Calculated properties

DFT-r2SCAN gives Ce2Np2S7 (Imm2) a density of states at the Fermi level with spin-orbit coupling of 0.80 per eV per atom. r2SCAN+rVV10 predicts that AuSe (I4/m) has a density of states at the Fermi level with spin-orbit coupling of 0.26 per eV per atom.